DFT results

| formula | space group | functional | calculated density [g/cm³] | mean nearest-neighbor separation [Å] | lattice parameter a [Å] | unit-cell parameter c [Å] | mean distance between the zirconium site and the 6 closest atoms [Å] |
|---|---|---|---|---|---|---|---|
| HfO₆Sr₂Zr | P4/mmm | PBE | 6.237 | 2.252 | 4.160 | 8.322 | 2.081 |